4H-SiC (P63mc), Ru on Si's site, on the hexagonal site of Si, net spin 1 μB at charge +1 and 0 μB at charge 0; HSE06 hybrid DFT (remark: such values missed their lab check); lattice relaxation energy in charge state +1, starting from the relaxed structure of charge state 0 0.24 eV; Huang–Rhys S of the final charge state +1 after a vertical transition at the geometry of charge state 0 2.9; effective phonon energy at charge +1, +1/0 configuration coordinate 71 meV; lattice relaxation energy in charge state 0, starting from the relaxed structure of charge state +1 0.24 eV; Huang–Rhys S of the final charge state 0 after a vertical transition at the geometry of charge state +1 2.9; effective phonon energy at charge 0, +1/0 configuration coordinate 72 meV
α-Al2O3 (R-3c, #167), Zr atom occupying an Al lattice site, μ_tot(q = +1) = 0 μB, μ_tot(q = 0) = 1 μB; r2SCAN meta-GGA (remark: such values missed their lab check); lattice relaxation energy in charge state +1, starting from the relaxed structure of charge state 0 1.14 eV; Huang–Rhys S of the final charge state +1 after a vertical transition at the geometry of charge state 0 14; effective phonon energy at charge +1, +1/0 configuration coordinate 71 meV; lattice relaxation energy in charge state 0, starting from the relaxed structure of charge state +1 1.11 eV; Huang–Rhys S of the final charge state 0 after a vertical transition at the geometry of charge state +1 14; effective phonon energy at charge 0, +1/0 configuration coordinate 70 meV
monoclinic HfO2, H-vacancy pair (H_i–V_Hf), M_tot = 0 μ_B at q = -1, M_tot = 1 μ_B at q = -2, metastable state at q = -2; HISS (remark: a lower electronic state was found; one charge is never the lowest (negative U); such values missed their lab check); lattice relaxation energy in charge state -1, starting from the relaxed structure of charge state -2 3.88 eV